Within r²SCAN+rVV10 with HSE06 band edges, Fd-3m Si(110) on F-43m GaAs(110) is found to have a VBO (Si relative to GaAs) of -0.33 eV. In experiments on the interface of Si with GaAs, the valence band offset is 0.05 eV (Si's edge is the higher, Si overlayer on f substrate, photoemission).

scheelite CaWO4(001) covered by orthorhombic AlGaN2(100) [wurtzite (11-20)] was studied in r²SCAN+rVV10 with HSE06 band edges, where its VBO (AlGaN2 relative to CaWO4) equals 1.74 eV and its CBO (AlGaN2 relative to CaWO4) equals 0.54 eV.

Within r²SCAN+rVV10 with HSE06 band edges, Fm-3m Mg2Sn(110) on Imma MgB7(010) is found to have a VBO (Mg2Sn relative to MgB7) of 1.41 eV and a CBO (Mg2Sn relative to MgB7) of -0.70 eV.

Within HSE06 hybrid DFT, P-4m2 AlGaAs2(100) [zincblende (110)] on F-43m InP(110) (remark: not checked against measurements) is found to have a VBO (AlGaAs2 relative to InP) of 0.12 eV and a CBO (AlGaAs2 relative to InP) of 0.49 eV.

Within r²SCAN+rVV10 with HSE06 band edges, InSe(0001) (P-6m2) covered by β-BaCu4S3(010) is found to have a VBO (BaCu4S3 relative to InSe) of 0.89 eV and a CBO (BaCu4S3 relative to InSe) of 0.65 eV.

Within r²SCAN+rVV10 with HSE06 band edges, half-Heusler NdPdBi(100) covered by tetragonal Ag2BaGeS4(001) (remark: 4f levels left out) is found to have a VBO (Ag2BaGeS4 relative to NdPdBi) of -1.33 eV and a CBO (Ag2BaGeS4 relative to NdPdBi) of 0.09 eV.

Within r²SCAN+rVV10 with HSE06 band edges, rhombohedral NiTiO3(0001) covered by trigonal Mg4Ta2O9(0001) is found to have a VBO (Mg4Ta2O9 relative to NiTiO3) of -0.95 eV and a CBO (Mg4Ta2O9 relative to NiTiO3) of 0.78 eV.

orthorhombic SrBi2Ta2O9(110) covered by tetragonal ZnCN2(110) was studied in r²SCAN+rVV10 with HSE06 band edges, where its VBO (ZnCN2 relative to SrBi2Ta2O9) equals 1.03 eV and its CBO (ZnCN2 relative to SrBi2Ta2O9) equals 2.22 eV.

orthorhombic LaOS(110) covered by cubic MgS(100) was studied in r²SCAN+rVV10 with HSE06 band edges, where its VBO (MgS relative to LaOS) equals -1.53 eV and its CBO (MgS relative to LaOS) equals -0.21 eV.

Within HSE06 hybrid DFT, tetragonal CuGaSe2(110) covered by tetragonal MgSiAs2(110) (remark: this method missed its lab check) is found to have a VBO (MgSiAs2 relative to CuGaSe2) of -0.20 eV and a CBO (MgSiAs2 relative to CuGaSe2) of 0.18 eV.

Within r²SCAN+rVV10 with HSE06 band edges, Fm-3m ScN(100) on F-43m GaSb(100) is found to have a VBO (ScN relative to GaSb) of -0.72 eV and a CBO (ScN relative to GaSb) of -0.41 eV.

Within r²SCAN+rVV10 with HSE06 band edges, rhombohedral Ge4As2Te7(0001) covered by orthorhombic BaI2(101) is found to have a VBO (BaI2 relative to Ge4As2Te7) of -1.45 eV and a CBO (BaI2 relative to Ge4As2Te7) of 2.29 eV.

cubic InAs(110) covered by cubic GeTe(110) was studied in r²SCAN+rVV10 with HSE06 band edges, where its VBO (GeTe relative to InAs) equals 0.72 eV and its CBO (GeTe relative to InAs) equals 0.71 eV.

Within r²SCAN+rVV10 with HSE06 band edges, Pnnm RuP2(010) on P-3c1 Mg4Ta2O9(0001) is found to have a VBO (RuP2 relative to Mg4Ta2O9) of 0.38 eV and a CBO (RuP2 relative to Mg4Ta2O9) of -4.46 eV.

Within r²SCAN+rVV10 with HSE06 band edges, Fd-3m Ge(111) on Fd-3m Si(111) (remark: not checked against measurements) is found to have a VBO (Ge relative to Si) of 0.86 eV and a CBO (Ge relative to Si) of 0.42 eV. When the interface of Ge with Si is measured, the conduction band offset is 0.16 eV (Si's edge is the higher, average over several interfaces, amorphous or crystalline overlayers, photoemission). When the interface of Si with Ge is measured, the valence band offset is 0.4 eV (Ge's edge is the higher, (111) face, approximate; Ge vacuum-deposited on cleaved Si(111) 2x1, photoemission yield spectroscopy).

trigonal Te(10-10) covered by cubic CrN(100) was studied in r²SCAN+rVV10 with HSE06 band edges, where its VBO (CrN relative to Te) equals -0.57 eV and its CBO (CrN relative to Te) equals 0.64 eV.

Within r²SCAN+rVV10 with HSE06 band edges, cubic SrZrO3(100) covered by rhombohedral Bi2Se3(0001) is found to have a VBO (Bi2Se3 relative to SrZrO3) of 0.38 eV.

F-43m InAs(110) on F-43m CdS(110) was studied in r²SCAN+rVV10 with HSE06 band edges, where its VBO (InAs relative to CdS) equals 1.39 eV and its CBO (InAs relative to CdS) equals -0.43 eV.

cubic ZnSe2(100) covered by hexagonal SrCuAs(10-10) was studied in r²SCAN+rVV10 with HSE06 band edges, where its VBO (SrCuAs relative to ZnSe2) equals 1.16 eV and its CBO (SrCuAs relative to ZnSe2) equals 0.03 eV.

Within r²SCAN+rVV10 with HSE06 band edges, rhombohedral RbSmO2(10-14) covered by cubic LaAlO3(110) (remark: 4f levels left out) is found to have a VBO (LaAlO3 relative to RbSmO2) of -0.55 eV and a CBO (LaAlO3 relative to RbSmO2) of -0.57 eV.

F-43m AlAs(111)A on P-421m BaS3(101) was studied in r²SCAN+rVV10 with HSE06 band edges, where its VBO (AlAs relative to BaS3) equals -0.29 eV and its CBO (AlAs relative to BaS3) equals -0.76 eV.

I-42d ZnSnAs2(101) on Fdd2 PdF4(110) was studied in r²SCAN+rVV10 with HSE06 band edges, where its VBO (ZnSnAs2 relative to PdF4) equals 2.02 eV and its CBO (ZnSnAs2 relative to PdF4) equals -0.29 eV.

γ-AgI(110) covered by rhombohedral KLaTe2(10-14) was studied in r²SCAN+rVV10 with HSE06 band edges, where its VBO (KLaTe2 relative to AgI) equals 0.33 eV and its CBO (KLaTe2 relative to AgI) equals 0.02 eV.

Within r²SCAN+rVV10 with HSE06 band edges, cubic GeTe(100) covered by tetragonal ZnGa2Te4(100) is found to have a VBO (ZnGa2Te4 relative to GeTe) of -0.43 eV and a CBO (ZnGa2Te4 relative to GeTe) of 0.83 eV.